Computed values

## β-silicon nitride in P6$_3$/m, Ti$_{\mathrm{Si}}$-P$_{\mathrm{Si}}$ associate, C1-symmetric defect with net charge -2
PBEsol at r2SCAN's lattice results
shortest P–N bond length at the defect: 1.669 Å

## GaN (gallium(III) nitride), N$_{\mathrm{i}}$-P$_{\mathrm{N}}$ associate, C1-symmetric defect with net charge -1
PBEsol at r2SCAN's lattice results
length of the defect's P-N bond: 1.696 Å